At the r²SCAN level, sillimanite (Al2SiO5) (space group Pnma) (at 300 K) shows a median speed (heat carriers along the worst direction) of 3.0 km/s and a median lifetime (heat carriers along the worst direction) of 14 ps.
According to r²SCAN, SnY$_2$CaO$_6$ (space group R3) has a highest polar longitudinal frequency of 642 cm-1.
At the r2SCAN + spin-orbit coupling level, electrons in BiCd$_2$O$_6$As (space group Cmc2$_1$) shows a highest power factor over relaxation time (300 K) of 11 ×10¹⁰ W/(m K² s), a highest power factor over relaxation time (600 K) of 21 ×10¹⁰ W/(m K² s) and a highest power factor over relaxation time (900 K) of 29 ×10¹⁰ W/(m K² s).
At the r2SCAN+rVV10 level, CaFe2O4-type Dy$_2$BaS$_4$ (temp. 600 K) shows a cubic forces at classical thermal displacements percent of harmonic of 25, a four phonon percent of heat carrying phonons scattering of 8 and a tunnelling percent of conductivity of 12.
According to r2SCAN+U, MnZn$_2$SbO$_6$ (space group P1) (temp. 600 K) has a lattice thermal conductivity of 3.0 W/(m K), an isotopically pure lattice thermal conductivity of 3.0 W/(m K), a lattice thermal conductivity in 100 nm grains of 2.4 W/(m K), a lattice thermal diffusivity of 0.83 mm²/s, an isochoric heat capacity of 3.59 MJ/(m³ K) and a heat capacity weighted anharmonic linewidth percent of frequency of 5.4.
At the r²SCAN level, Pb3TiO5 (space group P21) shows a highest phonon frequency of 777 cm-1, a highest longitudinal phonon frequency at gamma of 777 cm-1, a mean phonon frequency of 269 cm-1, a Debye temperature of the mean phonon frequency of 517 K, a widest phonon gap of 91 cm-1 and a zero point energy of 50.1 meV/atom.
At the r²SCAN level, karrooite (MgTi2O5) (space group Cmcm) shows a static permittivity of 23.4. When it is measured, the static permittivity is 16 (pseudobrookite type, ceramic, 293 K, at 1 MHz).
At the r²SCAN level, SiO$_2$ (silica) (space group R$\bar{3}$) shows a static permittivity of 3.2. In the lab, SiO2 (amorphous) shows a static permittivity of 3.9 (298 K).